[PBEsol] InAlAsSb in R3m, +6.75% shear strain between [0001] and [11-20]: E(ε) − E(0) = 9.453 meV atom⁻¹, shear stress = 1.570 GPa
[PBE+D3(BJ)] Zn10SSe8Te in No. 8, -3% biaxial strain parallel to (001), zero out-of-plane strain: E(ε) − E(0) = 20.83 meV atom⁻¹, ⟨σ∥⟩ (tension positive) = -5.159 GPa
[PET-MAD-S 1.6+D3(BJ) (machine-learned potential)] SnGeSSe3 in No. 156, +2% axial strain along [1-100] at fixed cross-section: E(ε) − E(0) = 3.171 meV atom⁻¹, applied uniaxial stress (σ > 0 for tension) = 2.031 GPa
[MACE-MPA-0 (machine-learned potential)] defect chalcopyrite CdAl2Te4 in No. 82, under uniaxial strain of -1% in the [100] direction: E(ε) − E(0) = 0.282 meV atom⁻¹, applied uniaxial stress (σ > 0 for tension) = -0.266 GPa
[SevenNet-0 (machine-learned potential)] GeSi9 in No. 160, under biaxial strain of +3% in the (0001) plane: E(ε) − E(0) = 19.00 meV atom⁻¹, ⟨σ∥⟩ (tension positive) = 4.692 GPa
[rigid-ion Morse (force field)] cubic perovskite BTO, under uniaxial strain of +2% in the [001] direction: E(ε) − E(0) = 1.989 meV atom⁻¹, applied uniaxial stress (σ > 0 for tension) = 2.445 GPa
[revTPSS] indium antimonide, +3% biaxial strain parallel to (001), zero out-of-plane strain: E(ε) − E(0) = 14.27 meV atom⁻¹, ⟨σ∥⟩ (tension positive) = 2.385 GPa
[MACE-MPA-0 (machine-learned potential)] In3Al2As2Sb3 in Imm2, -2.25% biaxial strain in the (001) plane, other dimensions held: E(ε) − E(0) = 11.04 meV atom⁻¹, ⟨σ∥⟩ (tension positive) = -2.691 GPa
[rigid-ion Morse (force field)] SnGe2SiO8 in Cmm2, +2% biaxial strain in the (001) plane: E(ε) − E(0) = 11.13 meV atom⁻¹, ⟨σ∥⟩ (tension positive) = 8.731 GPa
[optB88-vdW] Sn2S3Se in P3m1, +1% biaxial strain in the (0001) plane: E(ε) − E(0) = 1.886 meV atom⁻¹, ⟨σ∥⟩ (tension positive) = 1.204 GPa
[Stillinger-Weber (force field)] Cd4S3Se in No. 38, +3% axial strain along [010] at fixed cross-section: E(ε) − E(0) = 7.653 meV atom⁻¹, applied uniaxial stress (σ > 0 for tension) = 3.161 GPa
[MACE-MPA-0 (machine-learned potential)] SrCaHfIrO6 in No. 82, under uniaxial strain of +1.5% in the [100] direction: E(ε) − E(0) = 1.309 meV atom⁻¹, applied uniaxial stress (σ > 0 for tension) = 2.191 GPa